DFT results

formula & symmetry & case & theory & E_f [eV per atom] & experimental value \\
\hline
rhombohedral CoMgS2 & R3m, No. 160 & - & r2SCAN+rVV10 & -1.00 & - \\
orthorhombic MgBaSe2 & Pnma, No. 62 & - & r2SCAN+rVV10 & -1.92 & - \\
tetragonal GaCoCr2 & P4mm, No. 99 & - & DFT (r2SCAN) & -0.04 & - \\
Rh2Si3S3 & R-3 & - & DFT (r2SCAN) & -0.72 & - \\
hexagonal MnHf5Sb3 & P6_3/mcm, No. 193 & - & DFT (r2SCAN) & -0.42 & - \\
tetragonal PdTi2Hf2 & I4/mmm, No. 139 & spin polarisation off & DFT (r2SCAN) & -0.23 & - \\
SrMgIn2O5 & P-6m2 & - & DFT (r2SCAN) & -2.21 & - \\
tetragonal Cu2SrO3 & I4_1/amd, No. 141 & - & DFT (r2SCAN) & -1.47 & - \\
hexagonal Sc4Ba3O9 & P6_3/m, No. 176 & - & hybrid DFT (HSE06) & -3.31 & - \\
tetragonal Ga8PdMn2 & P4/mmm, No. 123 & - & DFT (r2SCAN) & -0.21 & - \\
trigonal TlGeSe3 & P3_1, No. 144 & - & DFT (r2SCAN) & -0.35 & - \\
hexagonal Ga5Cu3Ba & P6/mmm, No. 191 & - & DFT (r2SCAN) & -0.25 & - \\
tetragonal ScZnN & P4/nmm, No. 129 & - & DFT (r2SCAN) & -1.43 & - \\
NbGa3B2 & Pmm2 & - & DFT (r2SCAN) & -0.32 & - \\
monoclinic V4SiAs4 & P2_1/m, No. 11 & - & r2SCAN+rVV10 & -0.53 & - \\
SrInRuO5 & C2/c & - & r2SCAN+rVV10 & -1.93 & - \\
tetragonal TaOsMg2K4O6F6 & P4/mmm, No. 123 & - & DFT (r2SCAN) & -2.87 & - \\
Ba2Bi2OSe4 & C2/m & - & DFT (r2SCAN) & -1.48 & - \\
triclinic TiMnCu2O6 & P-1, No. 2 & - & r2SCAN+U & -1.84 & - \\
monoclinic Bi4HgMg3Sr2 & C2/m, No. 12 & - & r2SCAN+rVV10 & -0.64 & - \\
orthorhombic SnZnV6 & Pmma, No. 51 & spin polarisation off & DFT (r2SCAN) & -0.04 & - \\
triclinic SnVAs2 & P-1, No. 2 & - & r2SCAN+rVV10 & -0.32 & - \\
zincblende strontium oxide & - & - & r2SCAN+rVV10 & -2.80 & SrO (NaCl type, Fm-3m): formation enthalpy = -592 kJ/mol, or -3.068 eV/atom (298 K) \\
hexagonal cobalt(II) oxide & P6_3/mmc, No. 194 & - & r2SCAN+U & -1.13 & CoO (cubic, Fm-3m): formation enthalpy = -1.24 eV/atom (298 K) \\